Simulation summary

Within HSE06 (partly with r²SCAN force constants) + T-matrix and Boltzmann transport, a carbon interstitial defect (C_i) in zincite (zinc oxide) (charge state +1, 1 unpaired electron, free-carrier scattering neglected, defect concentration 1 × 10²⁰ cm⁻³) (remark: the same calculation in r2SCAN missed its lab check on dopants that give free carriers; the defect's scattering is probably a little low; leaves out scattering by the defect's spin or reorientation; from a small supercell, whose images affect the defect strongly; rough, as an atom is too loosely held to be harmonic) is found to have a mean phonon-defect scattering rate at 1.5 THz (force-constant perturbation only) of 3.9 ns⁻¹, a mean phonon-defect scattering rate at 2 THz (force-constant perturbation only) of 29 ns⁻¹, a mean phonon-defect scattering rate at 3 THz (force-constant perturbation only) of 75 ns⁻¹ and a mean phonon-defect scattering rate at 4 THz (force-constant perturbation only) of 70 ns⁻¹. Within HSE06 (partly with r²SCAN force constants) + T-matrix and Boltzmann transport, carbon on the aluminum site (C_Al) in alpha-alumina (R-3c, no. 167) (N_defect = 1e20 cm^-3, charge state -1, free-carrier scattering omitted) (remark: the same calculation in r2SCAN missed its lab check on dopants that give free carriers; the defect's scattering is probably a little low) is found to have a mean phonon-defect scattering rate at 2 THz (force-constant perturbation only) of 1.1 ns⁻¹, a mean phonon-defect scattering rate at 3 THz (force-constant perturbation only) of 6.4 ns⁻¹, a mean phonon-defect scattering rate at 4 THz (force-constant perturbation only) of 32 ns⁻¹, a mean phonon-defect scattering rate at 6 THz (force-constant perturbation only) of 220 ns⁻¹, a mean phonon-defect scattering rate at 8 THz (force-constant perturbation only) of 170 ns⁻¹ and a mean phonon-defect scattering rate at 12 THz (force-constant perturbation only) of 200 ns⁻¹. Chromium on the carbon site (Cr_C) in 3C-silicon carbide (defect charge +2, 2S = 2, off-center Cr (vacancy-interstitial-like geometry), n_def = 1×10²⁰ cm⁻³, phonon-carrier scattering not included) was studied in r²SCAN + T-matrix and Boltzmann transport (remark: this method missed its lab check on dopants that give free carriers; the defect's scattering is probably a little low; leaves out scattering by the defect's spin or reorientation; rough, as a distortion around the defect is nearly unstable; the force constants are rough), where its mean phonon-defect scattering rate at 2 THz (force-constant perturbation only) equals 1.9 ns⁻¹, its mean phonon-defect scattering rate at 3 THz (force-constant perturbation only) equals 26 ns⁻¹, its mean phonon-defect scattering rate at 4 THz (force-constant perturbation only) equals 310 ns⁻¹, its mean phonon-defect scattering rate at 6 THz (force-constant perturbation only) equals 160 ns⁻¹, its mean phonon-defect scattering rate at 8 THz (force-constant perturbation only) equals 220 ns⁻¹ and its mean phonon-defect scattering rate at 12 THz (force-constant perturbation only) equals 180 ns⁻¹. Within PBEsol (partly with r²SCAN force constants) + T-matrix and Boltzmann transport, a sodium interstitial defect (Na_i) in wurtzite gallium nitride (N_defect = 1e20 cm^-3, charge state +1, free-carrier scattering omitted) (remark: the same calculation in r2SCAN missed its lab check on dopants that give free carriers; the defect's scattering is probably a little low) is found to have a mean phonon-defect scattering rate at 1 THz (force-constant perturbation only) of 0.034 ns⁻¹, a mean phonon-defect scattering rate at 1.5 THz (force-constant perturbation only) of 0.18 ns⁻¹, a mean phonon-defect scattering rate at 2 THz (force-constant perturbation only) of 0.60 ns⁻¹, a mean phonon-defect scattering rate at 3 THz (force-constant perturbation only) of 4.3 ns⁻¹, a mean phonon-defect scattering rate at 4 THz (force-constant perturbation only) of 55 ns⁻¹ and a mean phonon-defect scattering rate at 6 THz (force-constant perturbation only) of 86 ns⁻¹. Boron on the hafnium site (B_Hf) in m-hafnium oxide (charge state +3, off-site B (interstitial–vacancy-like), free-carrier scattering neglected, defect concentration 1×10²⁰ cm⁻³) was studied in r²SCAN + T-matrix and Boltzmann transport (remark: this method missed its lab check on dopants that give free carriers; the defect's scattering is probably a little low; the host's anharmonic force constants fit less well than usual), where its mean phonon-defect scattering rate at 1.5 THz (force-constant perturbation only) equals 19 ns⁻¹, its mean phonon-defect scattering rate at 2 THz (force-constant perturbation only) equals 84 ns⁻¹, its mean phonon-defect scattering rate at 3 THz (force-constant perturbation only) equals 140 ns⁻¹, its mean phonon-defect scattering rate at 4 THz (force-constant perturbation only) equals 140 ns⁻¹, its mean phonon-defect scattering rate at 6 THz (force-constant perturbation only) equals 150 ns⁻¹ and its mean phonon-defect scattering rate at 8 THz (force-constant perturbation only) equals 170 ns⁻¹. Strontium on the silicon site (Sr_Si) in beta-silicon nitride (charge state -2, off-site Sr (interstitial–vacancy-like), free-carrier scattering neglected, defect concentration 1×10²⁰ cm⁻³) was studied in HSE06 (partly with r²SCAN force constants) + T-matrix and Boltzmann transport (remark: the same calculation in r2SCAN missed its lab check on dopants that give free carriers; the defect's scattering is probably a little low; this method makes the pure crystal's conductivity far too high), where its mean phonon-defect scattering rate at 2 THz (force-constant perturbation only) equals 1.7 ns⁻¹, its mean phonon-defect scattering rate at 3 THz (force-constant perturbation only) equals 22 ns⁻¹, its mean phonon-defect scattering rate at 4 THz (force-constant perturbation only) equals 90 ns⁻¹, its mean phonon-defect scattering rate at 6 THz (force-constant perturbation only) equals 190 ns⁻¹, its mean phonon-defect scattering rate at 8 THz (force-constant perturbation only) equals 220 ns⁻¹ and its mean phonon-defect scattering rate at 12 THz (force-constant perturbation only) equals 200 ns⁻¹. Within PBEsol (partly with r²SCAN force constants) + T-matrix and Boltzmann transport, manganese on the indium site (Mn_In) in zinc-blende indium arsenide (charge state -1, 5 unpaired electrons, free-carrier scattering neglected, defect concentration 1 × 10²⁰ cm⁻³) (remark: the same calculation in r2SCAN missed its lab check on dopants that give free carriers; the defect's scattering is probably a little low; leaves out scattering by the defect's spin or reorientation; the change in the bonds probably reaches beyond the atoms calculated; the host's gap nearly or wholly closes in this functional) is found to have a mean phonon-defect scattering rate at 0.5 THz (force-constant perturbation only) of 0.078 ns⁻¹, a mean phonon-defect scattering rate at 1 THz (force-constant perturbation only) of 3.2 ns⁻¹, a mean phonon-defect scattering rate at 1.5 THz (force-constant perturbation only) of 31 ns⁻¹ and a mean phonon-defect scattering rate at 2 THz (force-constant perturbation only) of 21 ns⁻¹. Magnesium on the gallium site (Mg_Ga) in indium gallium zinc oxide (R3m, no. 160) (ordered model, q = -1, n_def = 1×10²⁰ cm⁻³, without phonon-carrier scattering) was studied in PBEsol (partly with r²SCAN force constants) + T-matrix and Boltzmann transport (remark: the same calculation in r2SCAN missed its lab check on dopants that give free carriers; the defect's scattering is probably a little low; the real, disordered material conducts heat much less well), where its mean phonon-defect scattering rate at 1.5 THz (force-constant perturbation only) equals 0.25 ns⁻¹ and its mean phonon-defect scattering rate at 3 THz (force-constant perturbation only) equals 9.1 ns⁻¹.